| crystal | system | functional | remark | result |
|---|---|---|---|---|
| gas-phase protolysis Ni(CH2CHCH2)Cp + CH3OH → Ni(CH2CHCH2)(CH3O) + CpH | - | PBE0-D3(BJ)//ωB97X-D3(BJ) | the same calculation in ωB97M-V missed its lab check on activation energies; the saddle lies below the separated products | activation enthalpy at 298 K (from separated reactants, singlet path) 74.1 kJ/mol |
| the gas-phase protolysis SiH2Cl2 + CH3CH(CH3)OH → SiHCl2OCH(CH3)2 + H2 | - | r2SCAN-D4//ωB97X-D3(BJ) | the same calculation in ωB97M-V missed its lab check on activation energies | activation enthalpy at 298 K (from separated reactants, singlet path) 88.3 kJ/mol |
| metathesis reaction SiH2I2 + Al(CH3)3 → SiHI2CH3 + AlH(CH3)2 in the gas phase | - | PBE0-D3(BJ)//ωB97X-D3(BJ) | not checked against measurements | activation enthalpy at 298 K (from separated reactants, singlet path) 45.8 kJ/mol |
| gas-phase reaction Rh(thd)(C2H4)2 + H2 → RhH(C2H4)2 + Hthd | thd: 2,2,6,6-tetramethyl-3,5-heptanedionato | ωB97M-V//PBE0-D3(BJ) | not checked against measurements; the saddle lies below the separated products; oxidative addition wasn't searched | activation enthalpy at 298 K (one step, from separated reactants) 123.8 kJ/mol; Gibbs energy of activation at 298 K and 1 bar (one step, from separated reactants) 151 kJ/mol; Gibbs energy of activation at 500 K and 1 bar (one step, from separated reactants) 173 kJ/mol; Gibbs energy of activation at 700 K and 1 bar (one step, from separated reactants) 195 kJ/mol |
| gas-phase abstraction Ru(PhEt)(chd) + H → Ru(cyclo[C(CHCH3)CHCHCHCHCH])(chd) + H2 | PhEt: ethylbenzene, chd: 1,3-cyclohexadiene | PW6B95-D3(BJ)//ωB97X-D3(BJ) | the same calculation in ωB97M-V missed its lab check on activation energies | activation enthalpy at 298 K (from separated reactants, doublet path) 13.8 kJ/mol |
| gas-phase reaction Al(CH2CHCH2)(N(CH3)2)2 → Al(CH2CHCH)(N(CH3)2) + HN(CH3)2 | - | r2SCAN-D4//PBE0-D3(BJ) | the same calculation in ωB97M-V missed its lab check on main-group barriers; the saddle lies below the separated products | activation enthalpy at 298 K (one step) 138.4 kJ/mol |
| the gas-phase reaction Ru(EtCp)Me(CO)2 + NH3 → RuMe(NH2)(CO)2 + EtCpH | - | PBE0-D3(BJ) | not checked against measurements; the saddle lies below the separated products; the barrier from the reactants' complex may be much higher | activation enthalpy at 298 K (one step, from separated reactants) 146.8 kJ/mol; activation entropy at 298 K and 1 bar (one step, from separated reactants) -154 J/(mol K) |
| gas-phase reaction Al(N(CH3)2)I2 → AlHI2 + CH3NCH2 | - | rev-vdW-DF2//PBE0-D3(BJ) | the same calculation in ωB97M-V missed its lab check on main-group barriers; the saddle lies below the separated products | activation enthalpy at 298 K (one step) 144.5 kJ/mol |
| gas-phase reaction BiH2(OEt) → BiH2(OH) + C2H4 | - | ωB97M-V//PBE0-D3(BJ) | not checked against measurements | activation enthalpy at 298 K (one step) 253.9 kJ/mol; Gibbs energy of activation at 298 K and 1 bar (one step) 252 kJ/mol; Gibbs energy of activation at 500 K and 1 bar (one step) 250 kJ/mol; Gibbs energy of activation at 700 K and 1 bar (one step) 249 kJ/mol |
| Ta(CH3)3Cl2 + SiH2 → Ta(SiH2CH3)(CH3)2Cl2 (insertion, gas phase) | - | ωB97M-V//ωB97X-D3(BJ) | this method missed its lab check on activation energies; a lower saddle may exist | activation enthalpy at 298 K (from separated reactants, singlet path) 10.9 kJ/mol |
| gas-phase reaction SnBr4 + H2S → SnBr3(SH) + HBr | - | PBE0-D3(BJ) | not checked against measurements; the barrier from the reactants' complex may be much higher | activation enthalpy at 298 K (one step, from separated reactants) 65.1 kJ/mol; activation entropy at 298 K and 1 bar (one step, from separated reactants) -136 J/(mol K) |
| protonolysis reaction GeH4(g) + HCOOH(g) → GeH3OCHO(g) + H2(g) | - | CCSD(T)//ωB97X-D3(BJ) | the same calculation in ωB97M-V missed its lab check on activation energies; its basis overbinds saddles with such heavy atoms, so the barrier is probably too low | activation enthalpy at 298 K (from separated reactants, singlet path) 162.3 kJ/mol |